DFT results

Within RPBE, Ag solute at the (112̄1)[11̄00] symmetrical tilt grain boundary in hcp Ru (one solute atom per 0.84 nm²) (remark: only its sign in r2SCAN was checked against measurements) is found to have a change in ideal work of separation per segregant atom, Rice-Wang thermodynamic model, segregant remaining at its as-fractured site (negative if embrittling) of -2.01 eV. RuAl (CsCl prototype), Σ3 (111)[11̄0] symmetric tilt grain boundary, W on Ru site (one solute atom per 0.62 nm²) was studied in GGA-PBEsol (remark: not checked against measurements; the fracture surfaces are metastable), where its change in ideal work of separation per segregant atom, Rice-Wang thermodynamic model, segregant remaining at its as-fractured site (negative if embrittling) equals -0.31 eV. Within GGA-PBEsol, As substituting for Si at the (114)[1-10] symmetric tilt grain boundary in C11b MoSi2 (one solute atom per 0.81 nm²) (remark: not checked against measurements; the fracture surfaces are metastable) is found to have a change in ideal work of separation per segregant atom, Rice-Wang thermodynamic model, segregant remaining at its as-fractured site (negative if embrittling) of -0.40 eV. Within RPBE, C at the Σ13 (320) symmetric tilt grain boundary about [001] in fcc Cu (one solute atom per 0.69 nm²) (remark: only its sign in r2SCAN was checked against measurements) is found to have a change in ideal work of separation per segregant atom, Rice-Wang thermodynamic model, segregant remaining at its as-fractured site (negative if embrittling) of 0.08 eV. chlorine substituted for aluminum at the (112)[1-10] symmetrical tilt grain boundary in theta-CuAl2 (one solute atom per 0.83 nm²) was studied in RPBE (remark: not checked against measurements; the fracture surfaces are metastable), where its solute-induced change in the work of separation per solute atom in the Rice-Wang model, lowest-energy site on either fracture surface (negative = embrittling) equals -2.86 eV. Within RPBE, S at the Σ13 (510)[001] symmetric tilt grain boundary in bcc Mo (one solute atom per 0.76 nm²) (remark: only its sign in r2SCAN was checked against measurements) is found to have a solute-induced change in the work of separation per solute atom in the Rice-Wang model, lowest-energy site on either fracture surface (negative = embrittling) of -2.07 eV. NiAl (CsCl prototype), Σ3 (111)[11̄0] symmetric tilt grain boundary, Cl on Al site (one solute atom per 0.57 nm²) was studied in RPBE (remark: not checked against measurements), where its solute-induced change in the work of separation per solute atom in the Rice-Wang model, lowest-energy site on either fracture surface (negative = embrittling) equals -4.26 eV. Within GGA-PBEsol, O segregant at the N-terminated Cu(111)/TiN(111) coincidence interface (one solute atom per 0.66 nm², matched at 4:3 surface cells, rotated by 30°, TiN strained by -2.4% and -2.4%) (remark: the same calculation in r2SCAN missed its lab check; an idealized interface, with no sites tried inside the TiN) is found to have an effect of solute on work of separation, per solute atom, Rice-Wang (positive = cohesion-enhancing, negative = embrittling), Cu-side fracture surface carrying the solute of -1.66 eV.